Simulation summary

We ran MACE-MPA-0 (machine-learned potential) on CuAu-ordered GaAs₀.₅Sb₀.₅ (P4̄m2, tetragonal) (+4.5% uniaxial deformation along [001], cell otherwise fixed) and found that its elastic strain energy is 12.52 meV atom⁻¹ and its uniaxial stress σ (positive in tension) is 3.267 GPa.
Experimentally, InN (P63mc) has a formation enthalpy of -0.104 eV/atom (298 K). We ran rVV10 on rock-salt InN (Fm-3m) and found that its enthalpy of formation is 0.2 eV atom⁻¹.